Computed values

rev-vdW-DF2 gives CH3CH2CHC_ads on platinum (111) a closest C(ads)–Pt(surf) contact of 1.98 Å and a longest carbon-carbon bond length in the adsorbate of 1.53 Å.